First-principles data

DFT-HSE06 run on 4H-SiC, pair made of substitutional scandium on the silicon site and substitutional magnesium on the silicon site, 4H polytype, charge -1, spin 1, on the hexagonal site of Si and the quasi-cubic site of Si, about C1 symmetry, nucleus: C with 3 Si at 1.85 to 1.86 Å and 1 Mg at 2.14 Å, 3.3 Å from the atom with the most spin (remark: the ground state is unsure) finished: smallest-magnitude principal value of the ¹³C hyperfine tensor = -1.72 MHz, ¹³C hyperfine principal value A2 (intermediate in magnitude) = -2.36 MHz, principal ¹³C hyperfine coupling constant of largest magnitude = 72.8 MHz, core-polarization correction to the ¹³C Fermi-contact hyperfine coupling = -29.0 MHz
DFT-HSE06 run on C [Fd-3m], Cr on C's site, charge 0, spin 1, about Td symmetry, nucleus: C with 4 C at 1.52 to 1.55 Å, 3.92 Å from the atom with the most spin, mean of 12 alike finished: smallest-magnitude principal value of the ¹³C hyperfine tensor = -0.24 MHz, ¹³C hyperfine principal value A2 (intermediate in magnitude) = -0.86 MHz, principal ¹³C hyperfine coupling constant of largest magnitude = -1.00 MHz, core-polarization correction to the ¹³C Fermi-contact hyperfine coupling = 0.12 MHz